Calculated properties

Co2CaB6 (Immm) by the RPA on formation and cohesion (on r²SCAN's orbitals) -> cohesive energy E_coh from ACFDT-RPA 5.15 eV per atom
TiAs (P63/mmc) by the RPA on formation and cohesion (on r²SCAN's orbitals) -> cohesive energy E_coh from ACFDT-RPA 4.67 eV per atom
CaAg5In (I-4m2) by the RPA on formation and cohesion (on r²SCAN's orbitals) -> cohesive energy E_coh from ACFDT-RPA 2.71 eV per atom
FeZnLuO4 (R3m) by the RPA on formation and cohesion (on r²SCAN's orbitals) -> cohesive energy E_coh from ACFDT-RPA 5.16 eV per atom
eta-Sn4Au (Ccce) by the RPA on formation and cohesion (on r²SCAN's orbitals) -> cohesive energy E_coh from ACFDT-RPA 3.35 eV per atom
D022 Al3Ti by the RPA on formation and cohesion (on r²SCAN's orbitals) -> cohesive energy E_coh from ACFDT-RPA 3.97 eV per atom
Zr6N (P-31m) by the RPA on formation and cohesion (on r²SCAN's orbitals) -> cohesive energy E_coh from ACFDT-RPA 6.31 eV per atom
C15 Co2Zr (Fd-3m) by the RPA on formation and cohesion (on r²SCAN's orbitals) -> cohesive energy E_coh from ACFDT-RPA 5.01 eV per atom